{"compound": "SrMgSn3", "space_group": "I-4m2", "method": "HSE06 hybrid DFT", "calculated bandgap energy [eV]": 0.00}
{"compound": "chalcopyrite CuBSe2", "space_group": "I-42d", "system": "biaxial ε_∥ = -3%, (100) plane", "method": "HISS+SOC", "average volume per atom [Å^3/atom]": 16.3}
{"compound": "Hf2ZrSe4Te2", "space_group": "P3m1", "system": "at 2 GPa", "method": "mBEEF", "electronic DOS in a window of about ±0.2 eV centered on the Fermi energy [states/eV per atom]": 0.174}
{"compound": "Rb2CdI3Cl", "space_group": "Immm", "system": "at the lattice parameters of Rb2MgI3Cl", "method": "HSE06 hybrid DFT", "calculated minimum vertical band gap [eV]": 2.915}
{"compound": "TaPd2Ni", "space_group": "P4/mmm", "method": "HSE03", "lowest optical-branch frequency at the BZ center (negative for an imaginary mode) [1/cm]": 101.1}
{"compound": "Pb2FeWO6", "space_group": "Fm-3m", "method": "HSE12", "magnetic moment per atom [μB/atom]": 0.40}
{"compound": "Li3MoO3F3", "space_group": "R3", "system": "at 1.5 GPa", "method": "r2SCAN meta-GGA", "cell parameter a [Å]": 5.005, "lattice parameter c [Å]": 13.77, "ρ [g cm⁻³]": 3.699, "avg. NN distance r_NN [Å]": 1.873, "shortest Mo–X distance (X in the first shell) [Å]": 1.743, "longest center-to-vertex distance in the Mo coordination polyhedron [Å]": 1.743}
{"compound": "half-Heusler ZrNiGe", "system": "biaxial ε_∥ = -1.5%, (001) plane", "method": "HSE06 hybrid DFT", "calculated bandgap energy [eV]": 0.79}
{"compound": "SrCd2Bi2", "space_group": "P-3m1", "method": "HSE06 hybrid DFT", "formation energy from the elements [eV per atom]": -0.49}
{"compound": "NiCu4Al5", "space_group": "P4/mmm", "method": "PET-OMat-S (machine-learned potential)", "lowest optical-branch frequency at the BZ center (negative for an imaginary mode) [1/cm]": 71.77}
{"compound": "ordered In0.25Al0.75As0.25P0.75", "space_group": "Amm2", "method": "DFT (PBEsol)", "remark": "without LO-TO splitting", "ω_max(Γ) [1/cm]": 414}
{"compound": "BaGa2", "space_group": "I41/amd", "method": "HSE06 hybrid DFT", "remark": "doubtful: it includes the strain energy of another functional's geometry", "formation energy from the elements [eV per atom]": -0.43}
{"compound": "Ti2Si", "space_group": "I4/mcm", "method": "WC", "electronic DOS in a window of about ±0.2 eV centered on the Fermi energy [states/eV per atom]": 0.515}
{"compound": "dititanium carbide", "space_group": "R-3m", "method": "r2SCAN meta-GGA", "Debye temperature Θ_D from the average sound velocity [K]": 543.6}
{"compound": "Nb3Au2", "space_group": "I4/mmm", "system": "biaxial ε_∥ = -2.4%, (001) plane", "method": "r2SCAN meta-GGA", "remark": "without LO-TO splitting", "ω_max(Γ) [1/cm]": 251}
{"compound": "sphalerite (zinc sulfide)", "method": "HSE06 hybrid DFT", "calculated bandgap energy [eV]": 3.24, "measured": "band gap = 3.6 eV (sphalerite)"}
{"compound": "NbVN2", "space_group": "Pmm2", "system": "SL with (m, n) = (1, 1)", "method": "DFT (PBEsol)", "formation energy from the elements [eV per atom]": -1.28}
{"compound": "Zr2InMg", "space_group": "P4/mmm", "method": "DFT (PBEsol)", "C13 [GPa]": 65.44, "C33 [GPa]": 104.2, "C44 [GPa]": 70.49, "directionally averaged bare plasma frequency [eV]": 4.035, "free-carrier plasma energy in the ab plane [eV]": 4.609, "unscreened plasma frequency along c [eV]": 2.523}
{"compound": "CuGaW2O6", "space_group": "R3", "system": "biaxial ε_∥ = +1.6%, (0001) plane", "method": "HISS", "average volume per atom [Å^3/atom]": 10.6}
{"compound": "Nb3W2", "space_group": "R-3m", "method": "PET-OMAD-S (machine-learned potential)", "bulk elastic modulus [GPa]": 197}
{"compound": "ScZrAu6", "space_group": "P4/mmm", "system": "at the lattice parameters of ScZrRh6", "method": "r2SCAN meta-GGA", "avg. NN distance r_NN [Å]": 2.755, "average distance from the Au site to its 12 nearest neighbors [Å]": 2.767}
{"compound": "YTi2Ga4", "space_group": "I4/mmm", "method": "r2SCAN meta-GGA", "formation energy from the elements [eV per atom]": -0.61}
{"compound": "Cd2Zn4S3Se3", "space_group": "P3m1", "system": "-0.5% biaxial strain in the (10-10) plane", "method": "HSE06 hybrid DFT", "calculated bandgap energy [eV]": 1.73}
{"compound": "Ta2PtGa3", "space_group": "R-3m", "method": "HSE06 hybrid DFT", "formation energy from the elements [eV per atom]": -0.48}
{"compound": "Ga2NSb", "space_group": "P-4m2", "method": "DFT-LDA", "average volume per atom [Å^3/atom]": 18.2}
{"compound": "Cd2La2CuAgP4", "space_group": "Cm", "method": "r2SCAN meta-GGA", "remark": "without LO-TO splitting", "ω_max(Γ) [1/cm]": 308}
{"compound": "Zr4RuCu", "space_group": "Cmmm", "method": "DFT-LDA", "formation energy from the elements [eV per atom]": -0.28}
{"compound": "ScGaAl2N4", "space_group": "P-42m", "system": "-4.5% uniaxial strain along [001]", "method": "WC", "ΔE vs. the undeformed cell [meV per atom]": 8.279, "stress along the uniaxial loading direction (positive for tension) [GPa]": -4.379}
{"compound": "YNiMnZn", "space_group": "R3m", "method": "DFT (PBEsol)", "remark": "without LO-TO splitting", "ω_max(Γ) [1/cm]": 278}
{"compound": "CaLuSeS", "space_group": "R3m", "method": "HSE06 hybrid DFT", "Debye temperature Θ_D from the average sound velocity [K]": 332.8}
{"compound": "ZrNbGe2Sb2", "space_group": "P4mm", "method": "HSE12", "lowest optical-branch frequency at the BZ center (negative for an imaginary mode) [1/cm]": 103.5}
{"compound": "MoRu3", "space_group": "P63/mmc", "system": "on the lattice of MoCo3", "method": "PBEsol+DMFT", "largest paramagnetic-state d-shell local moment at long times [Bohr magnetons]": 0.085, "largest instantaneous d-shell magnetic moment [Bohr magnetons]": 1.722, "mass enhancement factor": 1.120}